Computed values

Crystal & Space group & Theory & Energy of formation [eV/atom] \\
\hline
Li$_3$SbS$_4$ & I-42m & MACE-MPA-0 (machine-learned potential) & -0.86 \\